Computed values

Task: estimate the DFT-HSE06 result for interstitial N in zinc-blende GaAs (F-43m) (charge 0, spin 1/2, about C2v symmetry, nucleus: As with 4 Ga at 2.43 to 2.46 Å, 3.67 Å from the atom with the most spin, mean of 4 alike).
Answer: ⁷⁵As nuclear quadrupole coupling constant 14.5 MHz, EFG asymmetry parameter η 0.81, spin-up minus spin-down electron count in the atom's Voronoi cell 0.021 electrons, PAW-sphere s spin population of the atom 0.002 electrons, l = 1 component of the spin population in the atom's PAW sphere 0.010 electrons and Nd↑ − Nd↓ in the atom's PAW sphere 0.001 electrons